When a Ga atom (bonded to 4 O; 2.59 Å from the defect) at interstitial H (charge -1; as H on metal; nearest metals Ga at 1.6 Å, Zn at 2.1 Å, Ga at 2.6 Å, Zn at 2.7 Å and Ga at 3.1 Å) in amorphous In-Ga-Zn oxide (In:Ga:Zn = 1:1:2) is calculated with DFT-r2SCAN (remark: such values missed their lab check; a learned potential made the glass; usually not the lowest form at this charge), the C_Q (e²qQ/h) of ⁷¹Ga is 25.6 MHz and the quadrupole asymmetry parameter η is 0.73.
We ran DFT-r2SCAN on HfO2:(Lu,Ta) in the polar Pca2₁ phase, on 3.12% and 3.12% of cation sites respectively (zero pressure, one Hf30LuTaO64 SQS) and found that its average clamped static dielectric constant is 21.9, its long-axis (a) static dielectric constant, strain-clamped is 19.4, its low-frequency dielectric constant along [010], clamped cell is 24.0 and its static k value along the polar c axis at fixed strain is 22.2.
We ran DFT-r2SCAN on a Si interstitial (Si_i) in alpha-quartz SiO2 (space group P3221, trigonal) (lowest formation energy configuration for each q) (remark: a doubtful state; depends on the cell's size; not checked against measurements) and found that its lowest eigenvalue of the elastic dipole tensor in charge state +4, with the Fermi level at the VBM (positive for lattice expansion) is -3.5 eV, its median eigenvalue of Pij for q = +4 and EF = Ev (positive = lattice expansion) is 1.4 eV and its elastic dipole tensor, max. principal value (q = +4, EF at VBM, > 0 for expansion) is 5.1 eV.
We ran CCSD(T)//ωB97X-D3(BJ) on the gas-phase DEA reaction GeHI3 + e⁻ → GeHI2⁻ + I (remark: not checked against measurements) and found that its reaction threshold energy from thermochemistry at 0 K is -0.75 eV.
We ran RPBE ΔSCF on r2SCAN+rVV10 geometries on an F atom (bonded to Si, and to Ru of the surface) of intact adsorbed SiMe3F on Ru(0001) surface with a 1/4 ML p(2×2) oxygen adlayer in hcp hollow sites (adsorbed at an areal density of 0.99/nm²) (remark: not checked against measurements) and found that its core-level F 1s binding-energy shift (relative to F bonded to Si in gaseous SiMe3F, after adding the adsorbate-free surface's work function) is -0.66 eV.
When the reaction Rh(cod)(Cp)* + O* → Rh(cyclo[CH2CH2CHCHCH2CHCHCH])(Cp)* + OH* on Rh(211) (cod: 1,5-cyclooctadiene) is calculated with harmonic transition-state theory on r2SCAN+rVV10//rev-vdW-DF2 (remark: the same calculation in rev-vdW-DF2 missed its lab check on barriers; the slab's lower magnetic state isn't used), the log10 of the forward reaction rate per site in s⁻¹ at unit coverages and 200 °C is 0.8, the log10 of the forward reaction rate per site in s⁻¹ at unit coverages and 300 °C is 2.9, the log10 of the forward reaction rate per site in s⁻¹ at unit coverages and 400 °C is 4.5 and the log₁₀(k_−1/s⁻¹), reverse step, per site with θ = 1 for each reacting adsorbate, T = 300 °C is -9.9.
When the fourth intermediate in the aqueous cleavage of the Si-O bond of Si(NHSiH3)2(OH)-OSiH3 (a cluster model of silicon oxynitride) by acid hydrolysis with H3O⁺ (3 further explicit waters, etchant at 1 mol/L, associative path; at this point: adduct) is calculated with B3LYP-D4/C-PCM, the silicon–oxygen separation along the bond to the leaving group is 1.896 Å.
When SiOCH3/HfSi(210) (Si termination, lattice parameters b < c < a) is calculated with rev-vdW-DF2, the Bader net charge Q_ads is -0.45 e, the work function change upon adsorption at one adsorbate per 1.07 nm² is -0.28 eV and the highest harmonic vibrational frequency of the adsorbate is 3025 cm-1.
When the reaction O-H* + Hf(NMe2)4 → O-Hf(NMe2)3* + HNMe2 (first ligand exchange) on hydroxylated monoclinic ZrO2(001), with 7.5 bridging OH per nm² (1.07 nm² cell) is calculated with r2SCAN+rVV10, the Hf-O internuclear distance across the new bond in the optimized product structure is 2.22 Å.
We ran r2SCAN+rVV10 on polar orthorhombic (Pca21) Hf0.5Zr0.5O2 with Bi on 12.5% of the cation sites and compensating vacancies on 3.12% of the O sites (stress-free, one quasi-random Hf14Zr14Bi4O62 cell) (remark: not checked against measurements) and found that its a is 5.326 Å, its lattice constant b is 5.094 Å and its lattice parameter c is 5.118 Å.
When a F interstitial (F_i) in argutite (GeO2) (minimum-energy geometry along the jump path) is calculated with DFT-PBEsol (remark: a rival form or path lies close; not checked against measurements), the relaxation volume in charge state +1 with the Fermi level at the valence band maximum is 11.9 Å3 and the defect relaxation volume in charge state +1 at EF = E_CBM is 20.2 Å3.
We ran rev-vdW-DF2 on r2SCAN+rVV10 geometries on In adatom on free-standing single-layer 1H-MoS2 containing three empty S columns about one ring (remark: the same calculation in r2SCAN+rVV10 missed its lab check) and found that its E_bind at the most favourable binding site, free-atom reference, positive when bound is 3.40 eV, its ΔETS for atom permeation, referenced to the gas-phase atom is -0.97 eV, its energy of the most strongly bound site measured from the adatom state on the pristine sheet is -2.12 eV and its transition-state energy for passing through the sheet, relative to an adatom on the pristine sheet is 0.30 eV.